{"compound": "CuHf₂Si₄ (171)", "space_group": "#63", "method": "r²SCAN+rVV10", "E_surf [J m-2]": 2.0}
{"compound": "ordered Ga₀.₅Al₀.₅Sb", "space_group": "#160", "method": "r²SCAN", "atomic volume [Å3/atom]": 29}
{"compound": "OsNbB", "space_group": "#55", "method": "r²SCAN", "shear elastic modulus [GPa]": 189, "E [GPa]": 472}
{"compound": "RbY3Te4", "space_group": "P63/mmc", "method": "r²SCAN+rVV10", "density [g/cc]": 5.49, "energy above the convex hull of competing phases [meV/atom]": 19, "cohesion energy [eV per atom]": 4.58, "density of states at the Fermi level [per eV per atom]": 0.42}
{"compound": "Ba2CaCuV2F14", "space_group": "C2/c", "method": "r²SCAN+U", "density [g/cc]": 4.52, "energy above the convex hull of competing phases [meV/atom]": -5}
{"compound": "VTi₅C₃ (102̄)", "space_group": "#12", "method": "r²SCAN", "E_vac − E_F [eV]": 3.7}
{"compound": "Al₂CuRh₃ (101̄3)", "space_group": "#164", "method": "r²SCAN", "E_vac − E_F [eV]": 4.7}
{"compound": "ordered ZnTe₀.₂₅S₀.₇₅ (331)", "space_group": "#215", "method": "r²SCAN", "E_surf [J m-2]": 0.5}
{"compound": "BeZnSe₂", "space_group": "#122", "method": "PBEsol, with HSE06's band energies", "weighted hole mobility μ(m*_DOS/m_e)^(3/2) [cm2/V·s]": 74, "basal-plane hole mobility (tetragonal, trigonal or hexagonal crystal) [cm2/V·s]": 89}
{"compound": "perovskite BiSrO₃", "method": "derived from AMSET without the carriers' screening of phonons (r²SCAN's bands fitted to HSE06's, with spin-orbit coupling), and from the phonons' Boltzmann equation (r²SCAN)", "p-type zT_max at 600 K with κ_lat extrapolated from 300 K": 0.4}
{"compound": "InCdPS", "space_group": "#160", "method": "Boltzmann equation in r²SCAN", "ratio of coherence conductivity κ_c to total lattice thermal conductivity κ_L at 300 K (BTE with the r2SCAN functional) [%]": 0.31, "κ_L,max/κ_L,min at 300 K (r2SCAN, BTE)": 1.09, "lowest directional κ_L at 300 K (r2SCAN, phonon BTE) [W/m-K]": 17.53, "r2SCAN BTE mode-averaged phonon linewidth normalized by frequency at 300 K [%]": 0.62, "orientation-averaged phonon thermal conductivity at 300 K from r²SCAN Boltzmann transport calculations [W/m-K]": 18.62}
{"compound": "Sc₄SiTe₃", "space_group": "#166", "method": "r²SCAN", "atomic volume [Å3/atom]": 24}